1. trigonal copper(I) iodide (CuI) in P-3m1, #164, nanosheet, 3 layers: HISS+SOC calculated VBM–CBM gap 3.26 eV [expt.: bulk CuI (F-43m): band gap = 3.1 eV (approximate value)]
2. rocksalt gallium nitride, point defect Co$_{\mathrm{Ga}}$, 12.5% Co: HSE calculated largest gap near E$_F$ 1.542 eV, calculated ε(lowest unoccupied) − ε(highest occupied) 1.542 eV [expt.: undoped GaN (wurtzite, P63mc): band gap = 3.39 eV (298 K)]
3. monoclinic In$_2$Al$_5$P$_4$Sb$_3$ in Cm, #8, neutral point defect P$_{\mathrm{Sb}}$ (next to 3 Al and 1 In), 70-atom cell, from the pure elements: r²SCAN E$_{form}$ -0.79 eV
4. triclinic ordered Hg$_{0.2}$Zn$_{0.5}$Cd$_{0.3}$S$_{0.2}$Te$_{0.8}$ in P1, #1: GGA-PBEsol calculated VBM–CBM gap 0.56 eV
5. cubic Cu-Sn-Pb compound Cu$_4$Sn$_3$Pb$_5$ in P-43m, #215: HSE calculated VBM–CBM gap 0.00 eV
6. orthorhombic Zn$_6$SeTe$_5$ in Pmm2, #25, point defect Li$_{\mathrm{Zn}}$ (site 1 of 4), 1 in 12: MACE-MPA-0 (machine-learned potential) ΔE$_{sub}$ -0.54 eV
7. TiNbO4 in Pmma, (100) surface, 5.8 Å film: LDA magnetization M 0.00 μ_B/atom
8. La-Au-Zn compound La$_3$AuZn$_2$, film with its surfaces parallel to the (110) planes, about 8 Å thick: HSE12s+SOC electron work function 3.13 eV
9. monoclinic VNiGe (vanadium nickel germanide) in P2$_1$/m, #11, (100) facet, 10.9 Å film: N12 electron work function 3.96 eV
10. orthorhombic Ta$_3$VN$_3$ (tantalum vanadium nitride) in Fmm2, #42: PBEsol+DMFT calculated VBM–CBM gap 0.00 eV
11. ordered SnSe$_{0.75}$S$_{1.25}$, nanosheet: r²SCAN (remark: doubtful: the cell and its end members may not have kept one structure) mixing energy relative to isostructural SnS$_2$ and SnSe$_2$ sheets 6.233 meV per atom
12. hexagonal Sc$_6$CuTe$_2$ (scandium copper telluride) in P-62m, #189, neutral point defect v$_{\mathrm{Te}}$, 27-atom cell, from the pure elements: r²SCAN E$_{form}$ 4.50 eV